Calculated properties

| compound | space group | theory | result |
|---|---|---|---|
| Cu2O2F | C2/c | r2SCAN | states at the Fermi level per eV per atom of its element (Cu 3d) 0.16; states at the Fermi level per eV per atom of its element (O 2p) 0.15; states at the Fermi level per eV per atom of its element (F 2p) 0.035 |
| CoNiZn2 | P4/mmm | r2SCAN | states at the Fermi level per eV per atom of its element (Co 3d) 0.34; states at the Fermi level per eV per atom of its element (Ni 3d) 0.37; states at the Fermi level per eV per atom of its element (Zn 3d) 0.009 |
| RhBi | Pnma | r2SCAN | states at the Fermi level per eV per atom of its element (Rh 4d) 0.58; states at the Fermi level per eV per atom of its element (Bi 6s) 0.073; states at the Fermi level per eV per atom of its element (Bi 6p) 0.22 |
| YPd5Al7 | Imm2 | r2SCAN | states at the Fermi level per eV per atom of its element (Y 4d) 0.64; states at the Fermi level per eV per atom of its element (Pd 4d) 0.24; states at the Fermi level per eV per atom of its element (Al 3p) 0.28 |